DFT results

With DD-PBE0 on HSE06 geometries, we obtain for an interstitial H atom in c-boron nitride (charge 0, spin 1/2, about C3v symmetry, nucleus: N with 1 H at 1.05 Å and 3 B at 1.52 Å, 2.36 Å from the atom with the most spin) an a_iso(¹⁴N) of 57.8 MHz, a nitrogen-14 anisotropic hyperfine parameter (A∥ − a)/2 of 10.6 MHz, a ¹⁴N NQCC of 0.24 MHz and a Voronoi spin population of the atom of 0.161 electrons.
Calculations on the reaction [C5H9O2]* + Hf(NMe2)4 → NMe2* + [C5H9O2]Hf(NMe2)3* (Hf(NMe2)4 = tetrakis(dimethylamido)hafnium) at a full inhibitor layer of pivalic acid (bound by tBuCOOH → C5H9O2* + ½ H2; 3.8 per nm²) on pristine Ru(0001) (simulation cell cross-section 1.57 nm²) with optB88-vdW//r²SCAN+rVV10 (remark: not checked against measurements; a chelated product may be lower; a product has no bond to the surface, and might desorb) yield a reaction energy to the adsorbed products, relative to the separated reactants of -0.80 eV.
With r2SCAN, we obtain for an O atom (bonded to 1 In and 2 Ga; 2.65 Å from the defect) at an O vacancy holding one H (charge -1; as H on metal; the missing O was bonded to 1 In and 3 Ga; nearest metals Ga at 1.5 Å, Ga at 2.1 Å, Ga at 2.1 Å, In at 2.3 Å and In at 3.5 Å) in amorphous In-Ga-O with In:Ga = 1:5 (remark: such values missed their lab check; a learned potential made the glass; metals trap two of the electrons, and in HSE06 such forms are almost never as stable as charge +1) a ¹⁷O quadrupolar coupling constant C_Q of 5.69 MHz and an EFG asymmetry parameter η of 0.20.
With r2SCAN, we obtain for an O atom (bonded to 1 In, 1 Ga and 2 Zn; 3.06 Å from the defect) at interstitial H (charge -1; as H on metal; nearest metals Zn at 1.6 Å, Zn at 1.9 Å, Zn at 2.8 Å, Zn at 3.0 Å and In at 3.1 Å) in amorphous In-Ga-Zn-O (In:Ga:Zn = 2:1:3) (remark: not checked against measurements; a learned potential made the glass; the structure isn't a minimum in HSE06; usually not the lowest form at this charge; without the cell's charged background, about 0.2 eV higher per unit of positive charge; with the core hole its sign may differ) an initial-state oxygen 1s core-electron binding energy minus its mean value in the film without defects of 0.71 eV and a ΔE_B(O 1s, initial state) with respect to the same site in the defect-free cell of 0.05 eV.
Calculations on an O atom (neighbours Zn at 1.93 Å (which has 4 O), Zn at 1.97 Å (4 O), Zn at 2.10 Å (4 O), In at 2.10 Å (5 O); 2.32 Å from the defect) at an O vacancy holding one H (charge -1; as H on metal; the missing O was bonded to 1 Ga and 3 Zn; nearest metals Zn at 1.8 Å, Zn at 1.9 Å, Zn at 2.0 Å, Ga at 3.0 Å and In at 3.3 Å) in amorphous-phase InGaZnO4 with r²SCAN ΔSCF (remark: not checked against measurements; a learned potential made the glass; it may ionize in a larger cell; metals trap two of the electrons, and in HSE06 such forms are almost never as stable as charge +1; without the cell's charged background, about 0.2 eV higher per unit of positive charge) yield a core-electron binding energy shift ΔCEBE of O 1s from the O mean in the defect-free film of -0.79 eV.
Calculations on cyclo[CH(SiH)CHCHCHCH] adsorbed on Si-terminated NiSi2(111) with rev-vdW-DF2 yield a total net Bader charge summed over the adsorbate atoms of -0.85 e, a work function shift on adsorption at 1 adsorbate per 1.15 nm² of -0.47 eV and a highest harmonic vibrational frequency of the adsorbate of 3098 cm^-1.
Calculations on dipalladium silicide in No. 189 (r2SCAN lattice parameters and atomic positions) with HSE06 yield a ballistic conductance per unit area across the (0001) plane of 0.480 ×10¹⁵ S/m², a ballistic conductance per unit area across the (10-10) plane of 0.347 ×10¹⁵ S/m², a ballistic conductance per unit area across the (11-20) plane of 0.354 ×10¹⁵ S/m² and a ballistic conductance per unit area across the (10-11) plane of 0.441 ×10¹⁵ S/m².
Calculations on a Zn atom (bonded to 4 O; 3.03 Å from the defect) at an O vacancy holding two H (charge +2; as one H on metal and a hydroxyl; the missing O was bonded to 1 In and 3 Zn; nearest metals Zn at 1.9 Å, Zn at 1.9 Å, In at 2.4 Å, Zn at 2.5 Å and Zn at 3.0 Å) in amorphous In-Zn-O with In:Zn = 1:3 with HSE06 on r²SCAN geometries (remark: such values missed their lab check; a learned potential made the glass) yield a nuclear quadrupole coupling constant C_Q of ⁶⁷Zn of 8.5 MHz.
With LAK on r²SCAN geometries, we obtain for an O atom (bonded to 3 In and 1 Ga; 3.78 Å from the defect) at interstitial H (charge +1; as a hydroxyl; nearest metals In at 2.5 Å, Ga at 2.6 Å, In at 2.7 Å, In at 2.7 Å and In at 2.8 Å) in amorphous In-Ga-Zn-O (In:Ga:Zn = 3:1:1) (remark: such values missed their lab check; a learned potential made the glass) a ¹⁷O quadrupolar coupling constant C_Q of -1.29 MHz.
Calculations on the gas-phase reaction Pd(acac)2 + HF → PdF(acac) + Hacac (acac: acetylacetonato) with transition-state theory on ωB97M-V//PBE0-D3(BJ) (remark: not checked against measurements; the saddle lies below the separated products; the barrier from the reactants' complex may be much higher) yield a common logarithm of the pseudo-unimolecular rate constant in s⁻¹ at 200 °C with the co-reactant at 100 Pa of -5.9, a common logarithm of the pseudo-unimolecular rate constant in s⁻¹ at 300 °C with the co-reactant at 100 Pa of -3.0 and a common logarithm of the pseudo-unimolecular rate constant in s⁻¹ at 400 °C with the co-reactant at 100 Pa of -1.5.
Calculations on acetylacetone (enol) adsorbed on hydroxylated hexagonal La2O3(0001), with 10.0 OH per nm² (coverage 0.83 per nm², reacted: split into C5H7O2 (on La) and H (on O), 1 O-H bond opened) with ωB97M-V//r²SCAN+rVV10 (remark: not checked against measurements; one of several forms of this termination; the surface is metastable, as it has a lower form; other products may be lower) yield a reactive adsorption energy from the gas (negative if exothermic) of -1.64 eV.
Calculations on C on O's site next to Mg on Hf's site in monoclinic HfO2 in P21/c (charge +2, on the O site with 3 Hf at 2.04 to 2.14 Å) with r2SCAN (remark: such values missed their lab check, which had only other elements) yield an initial-state Hf 4f core-level binding energy shift relative to the pristine crystal for an atom 2.9 Å from the defect center of 0.45 eV, an initial-state Hf 4f core-level binding energy shift relative to the pristine crystal for an atom 3.0 Å from the defect center of 0.37 eV, an initial-state Hf 4f core-level binding energy shift relative to the pristine crystal for an atom 3.3 Å from the defect center of 0.89 eV, an initial-state Hf 4f core-level binding energy shift relative to the pristine crystal for an atom 3.4 Å from the defect center of 0.60 eV and an initial-state Hf 4f core-level binding energy shift relative to the pristine crystal for an atom 4.1 Å from the defect center of 0.75 eV.
With r2SCAN, we obtain for C on Si's site next to interstitial H in diamond cubic Si in Fd-3m (charge 0, C3v symmetry, local vibrational mode: the 3rd highest of 4, 2-fold degenerate) a fractional contribution of the defect's carbon atom to the kinetic energy of the mode of 0.69, a mode KE fraction on one Si at 1.97 Å from defect C (max. of 3 values) of 0.08, a kinetic energy fraction of the mode localized on the 2nd largest contributor of the 3 Si neighbors at 1.97 Å from the defect C of 0.08, a squared amplitude of the normalised mass-weighted eigenvector on a Si atom 1.97 Å from the defect C, 3rd largest of 3 such values of 0.07 and a fractional contribution of the defect's hydrogen atom to the kinetic energy of the mode of 0.07.
With scalar-relativistic r²SCAN, we obtain for a single gas-phase pair of neutral Ti and La atoms (lowest-energy electronic solution found, interaction potential in units of the bare nucleus–nucleus Coulomb energy) (remark: not checked against measurements; r2SCAN's free Ti atom has a configuration that isn't the lowest in CCSD(T); r2SCAN's free La atom has a configuration that isn't the lowest in CCSD(T)) an interatomic screening function at 1 Å separation of 0.00882, an interatomic screening function at 1.1 Å separation of 0.00620, an interatomic screening function at 1.2 Å separation of 0.00442, an interatomic screening function at 1.3 Å separation of 0.00311, an interatomic screening function at 1.4 Å separation of 0.00213 and an interatomic screening function at 1.5 Å separation of 0.00141.
With rev-vdW-DF2//r²SCAN+rVV10, we obtain for the reaction O-Zr(NMe2)3* + O3 → O-Zr(NMe2)2(NMeCH2-OOOH)* (oxidant's insertion; following O-H* + Zr(NMe2)4 → O-Zr(NMe2)3* + HNMe2; the grafted Zr is bonded to two O of the surface) on hydroxylated (-111) surface of monoclinic ZrO2, bearing 4.5 bridging OH groups per square nanometre (periodic surface cell, 1.33 nm²) (remark: not checked against measurements; a higher saddle may lie on the way; a lower path may exist; an electron probably moves on adsorption; one determinant describes ozone poorly; the surface has already gained unpaired spins) an activation energy from the adsorbed state of 1.00 eV.
With RPBE//rev-vdW-DF2, we obtain for the reaction BH* → B* + H* on Mo(110) precovered with 8.0 O per nm² (1.12 nm² cell) (remark: not checked against measurements) an energy change of the surface reaction, each species adsorbed on its own of 0.22 eV.